Computed values

## La2O2S(01-11) [P-3m1] on top of RbDyS2(10-11) [R-3m]
r2SCAN+rVV10 with HSE06 band edges results
remark: 4f levels left out
barrier height for holes going from the film to the substrate: -0.42 eV
barrier height for electrons going from the substrate to the film: 0.53 eV

## Y3Cu on amorphous ZrO2
DFT-r2SCAN results
remark: a learned potential made the glass
vacuum work function of the electrode cleaved from the insulator: 3.139 eV

## ScTaO4(110) [P2/c] covered by Mo2GaC(0001) [P63/mmc]
r2SCAN+rVV10 results
shortest film–substrate distance: 2.04 Å
interface dipole: 0.77 eV

## a-SiO2/largely crystalline HfO2 stack with a dipole layer of 50% Be/50% C oxide, 3.6×10¹⁴ cations cm⁻²
r2SCAN with HSE06's opening results
remark: a learned potential made the glass; this method failed its lab check
calculated bandgap (slab calculation): 4.815 eV

## interface between crystalline Ta3Pt and a-HfSiO4, with 4.5 O/nm² at the interface
r2SCAN with HSE06 band edges results
remark: a learned potential made the glass; doubtful
Φ_Bp: 4.221 eV

## O-terminated diamond(110) covered by TiSi
DFT-r2SCAN results
energy per unit interface area: -3.01 J/m^2

## junction between In0.3125Ga0.6875P and AlAs0.8125P0.1875 on GaAs(001)
HSE06 with spin–orbit coupling results
barrier height for electrons going from the first layer to the second layer: -0.211 eV
barrier height for holes going from the first layer to the second layer: 0.210 eV
calculated E_g(first layer): 1.960 eV
calculated E_g(second layer): 1.959 eV

## Cu(110) [Fm-3m]/GaSb(110) [F-43m] Schottky contact
r2SCAN+rVV10 with HSE06 band edges results
remark: this method failed a lab check: a barrier's change between two metals on one substrate
Φ_Bn: 0.37 eV
Φ_Bp: 0.24 eV
lab value: Cu on GaSb: Schottky barrier for electrons 0.47 eV (300 K, n-type; average where reported values spread)

## substitutional Sb on the Si site at the Ti5Si3(0001)/Si(111) interface, at a coverage of 1.95 × 10¹⁴ atoms cm⁻²
DFT-r2SCAN results
remark: a lone dopant may differ; an idealized interface; this method failed its lab check
electron barrier height: 0.30 eV
valence-band Schottky barrier: 0.48 eV

## Al on InAlAs2(001)
r2SCAN with HSE06 band edges results
remark: this method failed a lab check: a barrier's change between two contacts on one III–V crystal; this method failed a lab check: a barrier's change between two nitrides or other such compounds on Si or Ge
Φ_Bn: 0.62 eV
Φ_Bp: 0.74 eV

## SrPd5(10-10) [P6/mmm] covered by Au(111) [Fm-3m]
r2SCAN+rVV10 results
work of separation per unit area: 2.60 J/m^2
shortest film–substrate distance: 2.57 Å
ΔΦ (film relative to the substrate): -0.10 eV

## C2/c BiO2(100) on Pnma LaInO3(110)
r2SCAN+rVV10 results
work of separation per unit area: 1.03 J/m^2
shortest film–substrate distance: 2.31 Å
interface dipole: 0.63 eV

## Ti(10-10) [P63/mmc]/SnS2(0001) [P-3m1] Schottky contact
r2SCAN+rVV10 with HSE06 band edges results
remark: this method failed a lab check: a barrier's change between two metals on one substrate
Φ_Bn: 0.96 eV
Φ_Bp: 1.32 eV

## crystalline IrNi on amorphous HfO2 with 2 O/nm² between them
r2SCAN with HSE06 band edges results
remark: a learned potential made the glass; doubtful
Φ_Bp: 2.84 eV

## PdCu3(100) [Pm-3m]/GaS(0001) [P63/mmc] Schottky contact
r2SCAN+rVV10 with HSE06 band edges results
remark: this method failed a lab check: a barrier's change between two metals on one substrate
Φ_Bn: 0.55 eV
Φ_Bp: 1.73 eV

## Bi2MoO6(100) [Pca21] covered by La(100) [Fm-3m]
r2SCAN+rVV10 results
shortest film–substrate distance: 2.22 Å
interface dipole: -1.99 eV